Computed values

[r2SCAN+rVV10] a free-standing (010) film of 9 cation layers cut from θ (C2/m) Al2O3, indexed on a 11.8 × 2.9 × 5.6 Å cell, bare (remark: not checked against measurements): effective CN in cation plane 1, numbered from the surface inward and averaged over both faces = 4.2